second intermediate in the aqueous cleavage of the Si-C bond of SiF3-CH2NH2 (a cluster model of a low-k film, as made or after a plasma) by HF, 3 further explicit waters, etchant at 1 mol/L, associative path; at this point: adduct / ωB97M-V/SMD//B3LYP-D4 / Wiberg bond index of the Si–C bond to the leaving group: 0.66 / charge of the central Si in Knizia's intrinsic atomic orbital scheme: 1.91 e / q_IAO(leaving C): -0.58 e / Si–O Wiberg index for the newly created bond: 0.32